According to DFT-PBE, the (001) facet of rutile vanadium dioxide (P42/mnm) (7.1 Å film) has a specific surface energy of 1.2 J/m2.